DFT results

Compound; Case; Theory; Remark; Surface segregation energy of the solute from a substitutional site in bulk NiAl to the Ta fracture surface, negative when segregation is favorable [eV]
Ti substituting for Ni at the coincidence interface of NiAl(110) with bcc Ta(110); 1 solute per 0.70 nm², 2:3 surface unit cell match, twist angle 0°, Ta strain 0.1% and 0.1%; r2SCAN; "not checked against measurements; an idealized interface, with no sites tried inside the Ta; the conductor would break within itself first"; -0.40